Task: estimate the DFT (LDA) result for CaRhZn2 in Cmcm, #63.
Answer: electronic density of states near the Fermi level (within about 0.4 eV) 0.421 states/eV per atom

Q: What does DFT-PBEsol give for a neutral Se vacancy (next to 1 Ge, 2 In and 1 Sn) in SnGeIn4Se8 in R3m (28-atom cell)?
A: The electronic density of states near the Fermi level (within about 0.4 eV) is 0.260 states/eV per atom.

Task: estimate the DFT-PBEsol result for the (11-20) surface of TlCrVI6 in P312 (3.5 Å film).
Answer: ⟨d_NN⟩ 2.649 angstrom and minimum nearest-neighbour distance 2.522 angstrom

Q: What does DFT-HSE06 give for Y5ScN6 in C2/m?
A: The mean separation ⟨d⟩ between yttrium and its 6 closest neighbors is 2.421 angstrom.

Q: What does DFT (LDA) give for chalcopyrite silver gallium disulfide in I-42d, #122?
A: The elastic stiffness constant C44 is 28.29 GPa, the Poisson's ratio (Voigt–Reuss–Hill average) is 0.367, the polycrystalline longitudinal sound velocity is 4.739 km/s, the v_t (polycrystal) is 2.170 km/s and the Θ_D (elastic) is 266.1 K.
In the lab, it shows a C44 of 24.1 GPa (tetragonal, single crystal, 298 K), a Poisson's ratio of 0.37 and a Debye temperature of 255 K (single crystal).

Task: estimate the DFT-HSE06 result for the (101) surface of Ta3IrRh2 in P4/mmm, #123 (8.3 Å slab) (remark: doubtful: it includes the strain energy of another functional's geometry).
Answer: surface formation energy 2.98 J/m^2

Task: estimate the vdW-DF3-opt2 result for a neutral Cu interstitial defect in MgSn3Zn2O6 in Cm, #8 (24-site supercell, all Δμ = 0 relative to the elemental phases) (remark: doubtful: it includes the strain energy of another functional's geometry).
Answer: ΔE_f 2.52 eV

Task: estimate the DFT-HSE06 result for Be substituting for Cd in wurtzite cadmium(II) selenide (5.56% Be doping).
Answer: calculated largest spacing between adjacent energy levels near the Fermi level 1.645 eV and calculated ε(lowest unoccupied) − ε(highest occupied) 1.645 eV
Experiment gives undoped CdSe (α, P63mc) a band gap of 1.74 eV (298 K).

Task: estimate the DFT-r2SCAN result for the (100) surface of Hf2ZrNbN4 in I-4m2, #119 (11.2 Å slab).
Answer: workfunction 2.32 eV

Q: What does TM give for a neutral Li interstitial defect in Ba2SrB2O6 in C2/m, #12 (33-site supercell, all Δμ = 0 relative to the elemental phases) (remark: doubtful: it includes the strain energy of another functional's geometry)?
A: The ΔE_f is 1.31 eV.

Q: What does DFT-r2SCAN give for Sc substituting for Hf (15-fold site) in Hf5Si3 in P63/mcm (5% Sc)?
A: The unit-cell parameter a is 7.863 angstrom, the unit-cell parameter c is 5.494 angstrom, the ⟨d⟩ from the doped site to its 15 NNs is 3.191 angstrom and the relative change in volume per atom is 0.298 %.

Q: What does DFT-r2SCAN give for the (100) surface of Ga-III in I4/mmm (11.2 Å film)?
A: The ⟨d_NN⟩ is 2.804 angstrom, the geometric slab thickness excluding atomic radii is 9.682 angstrom and the minimum nearest-neighbour distance is 2.798 angstrom.

Q: What does DD-RSH-CAM give for Li substituting for Hg in BaPbHgO2Br2 in Cm, #8 (1 out of 4)?
A: The calculated largest spacing between adjacent energy levels near the Fermi level is 2.804 eV, the calculated ε(lowest unoccupied) − ε(highest occupied) is 1.361 eV, the net spin magnetization integrated over the cell is 1 Bohr magnetons and the maximum spin magnetic moment on a single atom is 0.682 Bohr magnetons.

Q: What does DFT-r2SCAN give for the (010) surface of CuSn2As3 in Cc, #9 (18.7 Å slab)?
A: The ⟨d_NN⟩ is 2.448 angstrom, the geometric slab thickness excluding atomic radii is 17.09 angstrom and the minimum nearest-neighbour distance is 2.341 angstrom.

Q: What does DFT-HSE06 give for the (010) surface of Ag2HgGeS3Te in Cm (12.0 Å film)?
A: The calculated band-gap energy is 1.75 eV.

Task: estimate the LDA+U result for a sheet of MgV2O2F8.
Answer: valence band maximum below the vacuum level 9.92 eV

Task: estimate the DFT-HSE06 result for the (010) surface of Na2CN2 (sodium carbodiimide) in C2/m, #12 (14.8 Å slab).
Answer: calculated band-gap energy 3.90 eV

Task: estimate the DFT-r2SCAN result for Y2SSe2 in C2/m.
Answer: ΔE_f -2.27 eV per atom

Task: estimate the DFT-HSE06 result for a (110) film of Rb2TeO2F4 (about 10 Å thick ({10-10} on the underlying hexagonal axes), with Cs for the outermost Rb).
Answer: calculated band-gap energy 5.05 eV

Task: estimate the HISS result for the (110) surface of Sn4GeSe5 in I4 (13.1 Å film).
Answer: valence band maximum below the vacuum level 4.58 eV

Task: estimate the DFT-HSE06 result for the (101) surface of Ti2Co2Pd in P4/mbm, #127 (6.6 Å slab) (remark: doubtful: it includes the strain energy of another functional's geometry).
Answer: surface formation energy 2.34 J/m^2

Task: estimate the DFT-PBEsol result for a neutral Ga vacancy (site 3 of 3) in Ga6PAs5 in P-4m2, #115 (24-site supercell, all Δμ = 0 relative to the elemental phases).
Answer: ΔE_f 3.66 eV

Task: estimate the HSEsol result for the (110) surface of Pb2Sn4S3Se3 in P2/m, #10 (3.6 Å slab).
Answer: calculated minimum direct band gap 1.013 eV

Q: What does DFT-PBEsol give for Sr3Mg2Zn7 in C2/m, #12?
A: The electronic density of states near the Fermi level (within about 0.4 eV) is 0.510 states/eV per atom.